Relaxed structures from a DFT study of these cases:
- an O vacancy with added Cl near the interface of orthorhombic HfO2(100) on amorphous SiO2
- an O vacancy near the interface of orthorhombic HfO2(100) on amorphous SiO2

They can include metastable forms and reference structures, such as a clean host or a free molecule. Learned potentials proposed many of the starting structures, and made any amorphous part.

A periodic cell (ClHf50O173Si37, charge +2, net moment 1 μB), relaxed in HSE06:
261
Lattice="11.2608 0 0 0.0512 11.2991 0 0 0 25.829" pbc="T T T"
O 9.638 7.976 0.014
O 11.166 10.231 0.035
O 6.719 1.079 0.136
O 2.862 6.024 0.157
O 4.932 7.659 0.207
O 9.275 1.902 0.289
O 0.325 6.758 0.33
O 7.233 8.843 0.268
O 4.867 4.141 0.433
O 2.448 10.926 0.39
Hf 2.413 1.833 0.931
Hf 9.082 4.105 0.93
Hf 1.083 4.951 0.926
Hf 3.546 9.295 1.069
Hf 11.255 8.573 1.172
Hf 6.811 10.688 1.238
Hf 5.89 2.783 1.339
Hf 4.618 5.887 1.252
Hf 10.43 0.603 1.416
Hf 8.196 7.375 1.393
O 4.231 1.594 1.789
O 10.87 3.696 1.844
O 8.761 10.696 1.753
O 6.548 6.181 1.879
O 1.853 8.426 1.901
O 7.682 3.314 2.411
O 2.025 3.387 2.436
O 5.333 10.053 2.399
O 0.947 1.086 2.454
O 9.899 7.894 2.547
O 8.858 5.582 2.573
O 4.16 7.878 2.631
O 6.48 1.008 2.711
O 3.251 5.561 2.656
O 11.003 10.182 2.665
O 0.738 6.104 2.949
O 7.492 8.616 2.996
O 3.028 10.672 3.025
O 9.78 1.612 3.112
O 5.312 3.951 3.053
Hf 4.606 0.502 3.576
Hf 0.274 2.825 3.586
Hf 7.034 5.077 3.615
Hf 2.422 7.282 3.581
Hf 9.245 9.646 3.681
Hf 5.638 8.545 3.933
Hf 7.935 1.794 3.988
Hf 3.432 4.038 3.984
Hf 10.274 6.265 3.987
Hf 1.268 10.825 3.955
O 3.491 1.942 4.471
O 10.316 4.207 4.523
O 5.819 6.486 4.484
O 1.266 8.738 4.503
O 8.081 11.044 4.525
O 0.52 1.272 5.031
O 7.294 3.538 5.047
O 9.546 8.059 5.038
O 5.056 10.301 5.007
O 2.751 5.786 5.102
O 1.679 3.52 5.208
O 8.442 5.789 5.196
O 3.939 8.034 5.23
O 10.678 10.325 5.236
O 6.161 1.277 5.29
O 4.67 4.233 5.716
O 0.173 6.49 5.725
O 6.932 8.777 5.676
O 2.453 11.028 5.72
O 9.136 2.001 5.759
Hf 2.305 1.773 6.238
Hf 9.089 4.051 6.244
Hf 4.57 6.3 6.224
Hf 0.087 8.578 6.218
Hf 6.836 10.828 6.231
Hf 8.09 7.378 6.545
Hf 10.334 0.603 6.572
Hf 5.859 2.85 6.603
Hf 1.368 5.093 6.616
Hf 3.64 9.617 6.567
O 6.405 6.199 7.116
O 1.925 8.476 7.114
O 4.123 1.742 7.182
O 10.899 3.946 7.182
O 8.65 10.768 7.162
O 0.831 1.119 7.617
O 9.866 7.916 7.619
O 5.395 10.182 7.617
O 7.626 3.413 7.698
O 3.162 5.608 7.661
O 8.762 5.642 7.814
O 4.272 7.924 7.837
O 11.028 10.149 7.782
O 6.516 1.129 7.923
O 1.992 3.351 7.89
O 0.782 6.222 8.345
O 7.504 8.506 8.326
O 3.062 10.756 8.347
O 9.741 1.723 8.434
O 5.292 3.919 8.404
Hf 2.506 7.389 8.81
Hf 9.215 9.657 8.803
Hf 4.729 0.592 8.875
Hf 0.186 2.826 8.892
Hf 6.94 5.19 8.866
Hf 10.172 6.37 9.129
Hf 1.22 10.798 9.134
Hf 3.475 3.982 9.228
Hf 5.685 8.636 9.247
Hf 7.875 1.931 9.278
O 1.256 8.735 9.648
O 5.673 6.545 9.698
O 3.549 1.912 9.931
O 10.391 4.331 9.881
O 8.291 11.216 9.956
O 0.6 1.214 10.191
O 2.745 5.759 10.181
O 9.555 8.095 10.2
O 5.134 10.395 10.2
O 10.672 10.296 10.296
O 7.293 3.696 10.384
O 8.406 5.914 10.373
O 1.665 3.464 10.533
O 3.854 8.112 10.548
O 6.173 1.428 10.57
O 6.948 8.897 10.94
O 4.608 4.252 11.03
O 0.042 6.535 10.996
O 9.109 2.216 11.128
O 2.344 10.834 11.093
Hf 0.118 8.59 11.347
Hf 2.255 1.551 11.447
Hf 4.45 6.327 11.416
Hf 9.727 0.364 11.494
Hf 9.042 4.257 11.49
Hf 1.281 5.139 11.555
Hf 6.621 10.902 11.631
Hf 8.166 7.515 11.79
Hf 5.953 3.031 12.053
O 6.363 6.28 12.143
O 1.732 8.287 12.344
Hf 3.328 9.423 12.267
O 10.899 4.046 12.527
O 8.352 10.978 12.553
O 2.733 5.917 12.759
O 9.85 8.195 12.839
O 10.813 10.266 12.843
O 3.497 1.141 12.948
O 8.801 5.799 12.96
O 5.098 10.38 13.037
O 6.087 1.253 13.081
Cl 0.36 0.984 13.173
O 7.538 3.777 13.185
O 4.584 7.601 13.183
O 1.928 3.448 13.316
O 4.646 3.478 13.527
O 7.25 8.203 13.506
Si 6.09 7.133 13.569
Si 4.774 0.546 13.762
Si 0.429 3.939 13.934
Si 10.224 9.233 14.036
Si 7.86 5.121 14.132
O 2.724 9.871 14.145
O 0.753 5.503 14.275
Si 3.3 3.549 14.351
Si 2.307 6.102 14.364
O 6.511 5.934 14.608
O 0.289 8.787 14.783
O 11.089 2.934 14.966
O 3.173 4.977 15.106
O 9.106 9.59 15.117
O 2.431 7.456 15.163
Si 1.861 8.981 15.154
O 4.751 0.706 15.379
O 2.898 2.425 15.439
O 8.787 5.01 15.445
O 0.381 0.42 15.989
Si 11.062 1.901 16.23
Si 4.109 1.862 16.362
O 9.518 7.389 16.441
O 9.495 1.716 16.545
O 5.057 3.181 16.51
Si 9.165 8.966 16.641
Si 9.4 5.806 16.742
O 1.775 9.597 16.655
O 10.789 5.061 17.116
Si 0.557 10.55 17.137
O 7.472 3.154 17.296
O 10.407 9.747 17.34
O 0.587 2.694 17.385
O 7.747 9.151 17.424
Si 6.009 3.632 17.742
Si 8.662 2.234 17.829
O 3.659 1.428 17.852
O 8.56 5.616 18.077
Si 11.046 3.852 18.186
O 6.04 5.202 18.153
O 0.835 0.043 18.5
O 8.053 0.969 18.601
O 9.684 3.135 18.715
Si 7.031 8.935 18.898
O 5.538 2.776 19.019
Si 7.287 5.845 19.01
O 5.418 9.07 19.158
Si 4.231 1.884 19.326
O 7.282 7.41 19.315
O 0.677 4.332 19.399
O 1.272 6.909 19.685
Si 8.405 0.131 19.934
O 7.743 9.989 19.887
O 0.517 9.367 20.029
Si 0.312 10.947 19.961
O 4.692 0.575 20.119
O 10.027 11.268 20.051
O 3.274 2.705 20.358
O 7.452 5.079 20.411
Si 1.173 5.462 20.4
O 3.048 8.76 20.4
Si 1.521 8.251 20.557
Si 4.652 8.807 20.587
O 2.642 5.141 20.945
O 0.985 0.458 21.131
O 7.951 0.99 21.193
O 5.082 4.364 21.199
O 5.152 7.454 21.323
Si 3.568 3.929 21.416
Si 4.683 0.207 21.699
Si 6.576 4.645 21.695
O 0.175 5.544 21.67
O 5.051 9.937 21.679
O 1.036 7.973 22.082
O 7.219 3.306 22.296
O 3.262 0.474 22.356
Si 7.231 1.708 22.404
Si 1.691 0.676 22.545
O 5.747 1.092 22.528
O 6.48 5.807 22.819
Si 0.429 6.655 22.818
Si 5.442 7.049 22.862
O 3.372 3.677 23.01
O 1.385 2.144 23.151
O 4.071 6.718 23.637
O 8.095 1.405 23.747
O 10.331 6.78 23.67
O 6.157 8.248 23.712
O 1.248 10.886 23.65
O 1.591 6.249 23.849
Si 2.518 2.851 24.106
Si 2.808 6.972 24.64
O 3.322 1.746 24.948
Si 7.913 1.918 25.237
Si 10.135 6.431 25.248
O 2.633 8.492 25.164
Si 5.867 8.691 25.213
Si 1.151 11.069 25.229
O 1.88 3.572 25.475
O 10.632 4.78 25.494
O 7.42 3.413 25.61
O 5.2 10.11 25.62
O 0.592 1.233 25.761
O 8.598 5.883 25.806

A periodic cell (Hf50O174Si37), relaxed in r2SCAN:
261
Lattice="11.2608 0 0 0.0512 11.2991 0 0 0 25.829" pbc="T T T"
O 6.716 1.048 0.081
O 2.857 6.014 0.093
O 4.91 7.645 0.234
O 9.267 1.872 0.274
O 0.335 6.746 0.294
O 7.215 8.83 0.301
O 4.837 4.115 0.393
O 2.45 10.919 0.401
Hf 2.395 1.813 0.933
Hf 9.064 4.085 0.932
Hf 1.085 4.942 0.941
Hf 3.53 9.297 1.138
Hf 11.235 8.551 1.167
Hf 5.862 2.758 1.314
Hf 4.584 5.849 1.251
Hf 6.791 10.691 1.252
Hf 10.42 0.568 1.408
Hf 8.174 7.345 1.399
O 8.743 10.656 1.736
O 4.213 1.553 1.782
O 10.859 3.661 1.821
O 6.523 6.14 1.849
O 1.831 8.386 1.895
O 0.933 1.04 2.437
O 1.996 3.34 2.423
O 7.648 3.28 2.381
O 5.332 10.009 2.431
O 9.879 7.859 2.54
O 3.16 5.517 2.596
O 8.83 5.547 2.565
O 6.453 0.985 2.683
O 4.125 7.84 2.681
O 10.981 10.146 2.663
O 0.689 6.071 2.936
O 5.259 3.947 3.006
O 7.469 8.533 3.037
O 3.012 10.616 3.022
O 9.748 1.576 3.081
Hf 4.599 0.467 3.61
Hf 0.238 2.786 3.59
Hf 6.997 5.048 3.615
Hf 2.38 7.243 3.608
Hf 9.217 9.6 3.707
Hf 7.905 1.755 3.983
Hf 3.387 4.005 3.973
Hf 10.233 6.228 4.004
Hf 5.615 8.498 3.99
Hf 1.249 10.773 3.976
O 3.447 1.901 4.45
O 10.266 4.163 4.493
O 5.764 6.429 4.475
O 1.235 8.686 4.519
O 8.023 10.991 4.511
O 0.478 1.218 5.008
O 7.235 3.49 5.002
O 9.495 8.011 5.046
O 5.001 10.256 5.048
O 2.705 5.737 5.072
O 6.095 1.23 5.248
O 1.628 3.479 5.187
O 8.393 5.744 5.205
O 10.65 10.259 5.243
O 3.905 7.979 5.308
O 9.1 1.944 5.715
O 4.609 4.183 5.694
O 0.14 6.448 5.721
O 6.879 8.722 5.725
O 2.421 10.964 5.734
Hf 2.257 1.733 6.254
Hf 9.025 4.002 6.256
Hf 4.509 6.233 6.272
Hf 11.293 8.526 6.27
Hf 6.765 10.795 6.273
Hf 10.283 0.545 6.578
Hf 5.793 2.795 6.609
Hf 1.317 5.04 6.628
Hf 8.047 7.32 6.594
Hf 3.587 9.562 6.662
O 10.844 3.899 7.149
O 6.343 6.15 7.119
O 8.6 10.673 7.132
O 4.064 1.654 7.185
O 1.846 8.448 7.194
O 0.801 1.041 7.588
O 7.559 3.34 7.618
O 3.078 5.579 7.648
O 9.814 7.844 7.634
O 5.366 10.101 7.707
O 8.716 5.573 7.839
O 10.953 10.083 7.835
O 6.433 1.072 7.859
O 1.937 3.297 7.86
O 4.177 7.87 7.964
O 9.695 1.646 8.319
O 5.195 3.884 8.371
O 0.71 6.181 8.354
O 7.442 8.38 8.4
O 3.011 10.704 8.392
Hf 4.664 0.577 8.95
Hf 0.131 2.789 8.889
Hf 6.874 5.118 8.889
Hf 2.409 7.272 8.914
Hf 9.129 9.6 8.859
Hf 7.869 1.78 9.234
Hf 10.122 6.293 9.218
Hf 1.158 10.759 9.155
Hf 3.403 3.884 9.314
Hf 5.631 8.535 9.339
O 5.644 6.492 9.777
O 1.25 8.673 9.829
O 7.994 11.003 9.804
O 10.404 4.311 9.884
O 3.486 1.874 9.953
O 0.485 1.163 10.134
O 7.249 3.545 10.197
O 2.685 5.668 10.234
O 9.525 8.034 10.239
O 8.337 5.808 10.384
O 4.904 10.323 10.373
O 10.576 10.276 10.386
O 6.131 1.296 10.504
O 1.534 3.389 10.463
O 3.848 8.031 10.756
O 9.172 2.038 10.907
O 4.555 4.185 11.042
O 2.15 10.847 11.039
O 0.074 6.538 11.123
O 6.849 8.806 11.056
Hf 11.216 8.61 11.443
Hf 8.889 4.057 11.508
Hf 4.361 6.165 11.595
Hf 6.807 10.842 11.609
Hf 1.97 1.588 11.675
Hf 1.078 4.908 11.702
Hf 10.148 0.477 11.752
Hf 8.008 7.321 11.835
Hf 3.517 9.739 11.914
Hf 5.929 2.869 11.984
O 6.352 5.915 12.177
O 8.498 11.022 12.503
O 10.743 3.819 12.558
O 1.886 8.561 12.648
O 0.363 1.295 12.732
O 2.464 6.006 12.726
O 7.601 3.325 12.781
O 9.62 8.111 12.808
O 3.441 0.648 12.9
O 2.208 3.311 12.944
O 8.859 5.664 12.936
O 6.055 1.034 13.001
O 10.899 10.102 12.998
O 5.127 10.099 13.171
O 4.752 3.268 13.562
O 4.598 6.78 13.612
O 7.149 7.762 13.635
Si 6.167 6.503 13.746
Si 4.804 0.334 13.755
O 2.165 9.481 13.788
Si 10.044 9.132 13.994
Si 3.293 3.419 14.169
Si 10.935 3.862 14.206
O 0.626 5.257 14.205
Si 2.156 5.923 14.348
Si 8.506 5.389 14.504
O 6.882 5.402 14.739
O 9.448 4.106 14.843
O 11.225 8.368 14.824
O 3.101 4.815 14.984
Si 1.492 8.693 15.143
O 8.982 9.532 15.13
O 2.209 7.26 15.245
O 2.96 2.326 15.328
O 4.796 0.608 15.366
O 9.104 6.493 15.525
O 0.728 0.739 15.786
Si 0.049 2.215 15.834
Si 4.188 1.856 16.269
O 9.781 1.875 16.347
O 5.175 3.148 16.433
O 1.591 9.682 16.409
Si 9.173 9.377 16.749
Si 0.614 10.908 16.935
O 0.764 3.132 16.989
Si 9.674 6.45 17.033
O 10.325 10.459 17.12
O 7.644 3.231 17.161
O 10.998 5.529 17.213
O 9.841 8.02 17.354
O 7.681 9.527 17.406
Si 8.92 2.369 17.621
Si 6.16 3.646 17.621
O 3.747 1.481 17.796
Si 11.246 4.117 18.007
O 6.161 5.224 18.055
O 8.68 5.756 18.08
O 0.982 0.225 18.378
O 8.348 1.113 18.469
O 9.913 3.321 18.495
O 5.693 2.803 18.933
Si 7.338 5.979 18.92
Si 7.032 9.143 18.867
O 7.26 7.571 19.122
Si 4.352 1.949 19.25
O 5.428 9.242 19.202
O 0.887 4.392 19.298
O 1.443 6.966 19.666
Si 8.564 0.283 19.838
O 0.669 9.439 19.793
Si 0.463 11.029 19.824
O 7.798 10.178 19.86
O 10.122 0.014 20.02
O 4.769 0.631 20.069
O 3.396 2.772 20.295
O 7.477 5.298 20.375
Si 1.298 5.508 20.36
Si 1.565 8.337 20.52
O 3.098 8.87 20.536
Si 4.712 8.926 20.643
O 2.732 5.18 20.993
O 1.156 0.436 21.059
O 8.106 1.182 21.08
O 5.179 4.387 21.197
O 5.234 7.549 21.324
Si 3.662 3.949 21.414
O 0.227 5.603 21.576
Si 4.785 0.323 21.663
Si 6.664 4.76 21.66
O 5.164 10.052 21.722
O 0.898 8.086 21.988
O 7.398 3.45 22.232
Si 7.363 1.847 22.317
O 3.374 0.577 22.354
O 5.858 1.266 22.412
Si 1.784 0.694 22.512
Si 0.408 6.719 22.747
O 6.525 5.88 22.822
Si 5.471 7.108 22.868
O 3.448 3.665 23.005
O 1.431 2.16 23.11
O 4.086 6.758 23.606
O 10.321 6.752 23.633
O 1.334 10.901 23.618
O 8.147 1.469 23.691
O 1.606 6.356 23.748
O 6.159 8.298 23.745
Si 2.555 2.857 24.1
Si 2.811 7.01 24.615
O 3.336 1.737 24.947
Si 7.913 1.908 25.207
Si 10.131 6.409 25.226
O 2.639 8.521 25.162
Si 1.174 11.046 25.207
Si 5.841 8.692 25.258
O 1.884 3.574 25.457
O 10.63 4.762 25.482
O 7.408 3.399 25.584
O 0.588 1.209 25.729
O 5.173 10.112 25.658
O 8.587 5.858 25.788
O 9.623 7.952 25.826
O 11.184 10.192 25.822
